Simulation summary

formula & functional & remark & Δ$_r$E for separately adsorbed species [eV] \\
\hline
the reaction CH2C(CH2)CHO* → CH2C(CH2)CO* + H* on Ru(10-11) & rev-vdW-DF2 & not checked against measurements & -0.17 \\